Calculated properties

BaMgTe2O7 [Ama2, no. 40], uniaxially strained by -1.5% along [100]
functional: r²SCAN
electron band mass: 1.01 m_e

La2RuAlO6 [P4/mmm, no. 123], under an applied pressure of 4 GPa
functional: GGA-PBEsol
DOS within ~0.2 eV of EF: 0.281 states/eV per atom